Computed values

* InGaP$_{2}$(112) [zincblende (110)] with a Ge(110) overlayer, fit 2: HSE06 hybrid DFT (remark: not checked against measurements) valence offset (film less substrate) 0.89 eV, conduction offset (film less substrate) -0.19 eV
* AgAlS$_{2}$(101) with a CuAlSe$_{2}$(101) overlayer: r2SCAN+rVV10 (remark: not checked against measurements) valence offset (film less substrate) 1.18 eV, conduction offset (film less substrate) 0.18 eV